{"formula": "rhombohedral TiNBr (titanium nitride bromide)", "sg": "R-3m, #166", "xc": "r2SCAN+D4", "remark": "or more", "electron effective mass in the heaviest direction [m_0]": 50}